{"formula": "LiOH", "case": "neutral O vacancy defect in a sheet, supercell size: 24 atoms", "xc": "HSE03", "remark": "doubtful", "E_vac − E_VBM [eV]": 5.65}
{"formula": "As2S3", "sg": "P2_1/c", "case": "freestanding sheet, 1-layer", "experimental value": "bulk As2S3 (phase not stated): smallest direct gap = 2.8 eV (single crystal, absorption)", "xc": "DFT (PBEsol)", "theoretical direct band gap [eV]": 2.202}